Task: estimate the B1WC result for CdAl4Sb2As2Se in Pm (remark: doubtful: it includes the strain energy of another functional's geometry).
Answer: CdAl4As4Se–CdAl4Sb4Se mixing energy (R3m endmembers as reference) 22.74 meV atom⁻¹